{"formula": "SrAgSeBr", "sg": "P4/nmm", "xc": "PET-MAD-S 1.6 (machine-learned potential)", "frequency of the lowest Γ-point optical mode (negative values denote imaginary frequencies) [cm^-1]": 24.56}